{"compound": "ordered Sr0.5Ca0.5AuZn(11-20) surface", "space_group": "P-3m1", "system": "6.8 Å film", "method": "DFT-HSE06", "remark": "doubtful: it includes the strain energy of another functional's geometry", "E_surf [J m⁻²]": 0.83}
{"compound": "CrIr3(111) surface", "space_group": "Pm-3m", "system": "6.5 Å film", "method": "mBEEF", "remark": "doubtful: it includes the strain energy of another functional's geometry", "E_surf [J m⁻²]": 2.66}
{"compound": "Mg2LaZn4", "space_group": "I4/mmm", "system": "(100) surface, 6.9 Å film", "method": "DFT-HSE06", "remark": "doubtful: it includes the strain energy of another functional's geometry", "E_surf [J m⁻²]": 1.07}
{"compound": "Cu2CdSiS3Se(010) surface", "space_group": "Cm", "system": "3.9 Å film", "method": "DFT-PBEsol", "E_surf [J m⁻²]": 0.52}
{"compound": "SrCrNiP2(100) surface", "space_group": "I-4m2", "system": "11.4 Å film", "method": "DFT-PBEsol", "E_surf [J m⁻²]": 1.50}
{"compound": "TaMo2CN2(11-20) surface", "space_group": "P-6m2", "system": "5.8 Å film", "method": "SevenNet-0 (machine-learned potential)", "E_surf [J m⁻²]": 1.91}
{"compound": "Cd2Hg2ZnS5", "space_group": "Cm", "system": "(010) surface, 4.1 Å film", "method": "SOGGA", "remark": "doubtful: it includes the strain energy of another functional's geometry", "E_surf [J m⁻²]": 0.28}
{"compound": "Ti2NbSi6(001) surface", "space_group": "C222", "system": "19.7 Å film", "method": "BEEF-vdW", "remark": "doubtful: it includes the strain energy of another functional's geometry", "E_surf [J m⁻²]": 2.11}
{"compound": "SnSe3", "space_group": "P21/m", "system": "(100) surface, 5.6 Å film", "method": "DFT-r2SCAN", "E_surf [J m⁻²]": 0.09}
{"compound": "MnCo4(110) surface", "space_group": "I4/m", "system": "7.7 Å film", "method": "r²SCAN+rVV10", "E_surf [J m⁻²]": 2.82}
{"compound": "Sc2W2C3", "space_group": "C2/m", "system": "(001) surface, 10.3 Å film", "method": "DFT-r2SCAN", "E_surf [J m⁻²]": 2.28}
{"compound": "TiCoAl", "space_group": "P63/mmc", "system": "(10-10) surface, 10.8 Å film", "method": "vdW-DF2", "remark": "doubtful: it includes the strain energy of another functional's geometry", "E_surf [J m⁻²]": 2.13}
{"compound": "Ca2Pd6Sn(0001) surface", "space_group": "P-3m1", "system": "6.0 Å film", "method": "DFT-PBEsol", "E_surf [J m⁻²]": 1.07}
{"compound": "MoRh3Zn2", "space_group": "P4/mmm", "system": "(110) surface, 4.0 Å film", "method": "optB88-vdW", "remark": "doubtful: it includes the strain energy of another functional's geometry", "E_surf [J m⁻²]": 2.35}
{"compound": "RaZnPF(100) surface", "space_group": "P4/nmm", "system": "8.3 Å film", "method": "DFT-PBEsol", "E_surf [J m⁻²]": 0.60}
{"compound": "Hf4IrAs", "space_group": "P4/mcc", "system": "(101) surface, 8.4 Å film", "method": "DFT-r2SCAN", "E_surf [J m⁻²]": 1.87}
{"compound": "IrIn3(100) surface", "space_group": "Pnma", "system": "3.7 Å film", "method": "DFT-PBEsol", "E_surf [J m⁻²]": 0.86}
{"compound": "Ti3Co2Au3", "space_group": "P-62m", "system": "(10-10) surface, 5.9 Å film", "method": "PET-OMat-S (machine-learned potential)", "E_surf [J m⁻²]": 2.08}
{"compound": "Pt2AuAg8(100) surface", "space_group": "C2/m", "system": "14.0 Å film", "method": "DFT-PBEsol", "E_surf [J m⁻²]": 1.76}
{"compound": "Ni4Au3(001) surface", "space_group": "I4/mmm", "system": "12.1 Å film", "method": "DFT-r2SCAN", "E_surf [J m⁻²]": 0.92}
{"compound": "CdSnO3(100) surface", "space_group": "Pnma", "system": "5.6 Å film", "method": "DFT-r2SCAN", "E_surf [J m⁻²]": 1.25}
{"compound": "InAu2Sb(11-20) surface", "space_group": "R-3m", "system": "4.2 Å film", "method": "HISS", "remark": "doubtful: it includes the strain energy of another functional's geometry", "E_surf [J m⁻²]": 0.54}
{"compound": "Na5H4F(110) surface", "space_group": "C2/m", "system": "9.5 Å film", "method": "HISS", "remark": "doubtful: it includes the strain energy of another functional's geometry", "E_surf [J m⁻²]": 0.61}
{"compound": "PtPd5GeSi2", "space_group": "Amm2", "system": "(010) surface, 5.6 Å film", "method": "SevenNet-l3i5 (machine-learned potential)", "E_surf [J m⁻²]": 1.29}